First-principles data

Within DFT (r2SCAN), SnNiSrAs [Cmcm] is found to have an average volume of strontium atoms by Bader partitioning of 18.9 Å³, an average volume of nickel atoms by Bader partitioning of 17.0 Å³, an average volume of tin atoms by Bader partitioning of 24.1 Å³ and an average volume of arsenic atoms by Bader partitioning of 27.7 Å³.
Within r2SCAN+rVV10, NpHTeI [R3m] is found to have an average volume of neptunium atoms by Bader partitioning of 20.0 Å³, an average volume of hydrogen atoms by Bader partitioning of 7.0 Å³, an average volume of tellurium atoms by Bader partitioning of 39.2 Å³ and an average volume of iodine atoms by Bader partitioning of 39.0 Å³.
Within DFT (r2SCAN), Ca3Cu2Zn7 [R-3m] is found to have an average volume of calcium atoms by Bader partitioning of 14.2 Å³, an average volume of copper atoms by Bader partitioning of 16.5 Å³ and an average volume of zinc atoms by Bader partitioning of 19.7 Å³.
Within DFT (r2SCAN), Zn3Ba2Si4 [C2/m] is found to have an average volume of barium atoms by Bader partitioning of 25.2 Å³, an average volume of zinc atoms by Bader partitioning of 17.1 Å³ and an average volume of silicon atoms by Bader partitioning of 23.0 Å³.
Within DFT (r2SCAN), RuBaTl2F8 [P2/m] is found to have an average volume of thallium atoms by Bader partitioning of 30.1 Å³, an average volume of barium atoms by Bader partitioning of 25.5 Å³, an average volume of ruthenium atoms by Bader partitioning of 10.7 Å³ and an average volume of fluorine atoms by Bader partitioning of 15.2 Å³.
Within r2SCAN+U, Fe2P5O15 [Pc] is found to have an average volume of iron atoms by Bader partitioning of 8.9 Å³, an average volume of phosphorus atoms by Bader partitioning of 2.8 Å³ and an average volume of oxygen atoms by Bader partitioning of 15.8 Å³.
P3TeO9 [Cc] was studied in DFT (r2SCAN), where its average volume of phosphorus atoms by Bader partitioning equals 2.9 Å³, its average volume of tellurium atoms by Bader partitioning equals 20.4 Å³ and its average volume of oxygen atoms by Bader partitioning equals 16.5 Å³.
Pt3Ni2 [R-3m] was studied in DFT (r2SCAN), where its average volume of nickel atoms by Bader partitioning equals 10.5 Å³ and its average volume of platinum atoms by Bader partitioning equals 16.1 Å³.
Within r2SCAN+rVV10, TcTlCl4 [P-1] is found to have an average volume of thallium atoms by Bader partitioning of 29.1 Å³, an average volume of technetium atoms by Bader partitioning of 14.9 Å³ and an average volume of chlorine atoms by Bader partitioning of 28.2 Å³.
Within DFT (r2SCAN), Au3Nb2 [I4/mmm] is found to have an average volume of niobium atoms by Bader partitioning of 14.3 Å³ and an average volume of gold atoms by Bader partitioning of 19.5 Å³.
InCa2SbN [P4/mmm] was studied in DFT (r2SCAN), where its average volume of calcium atoms by Bader partitioning equals 13.7 Å³, its average volume of indium atoms by Bader partitioning equals 23.0 Å³, its average volume of antimony atoms by Bader partitioning equals 44.1 Å³ and its average volume of nitrogen atoms by Bader partitioning equals 16.4 Å³.
Within r2SCAN+rVV10, C12H18N2O2 [C2/c] is found to have an average volume of carbon atoms by Bader partitioning of 8.8 Å³, an average volume of hydrogen atoms by Bader partitioning of 5.8 Å³, an average volume of oxygen atoms by Bader partitioning of 17.0 Å³ and an average volume of nitrogen atoms by Bader partitioning of 9.7 Å³.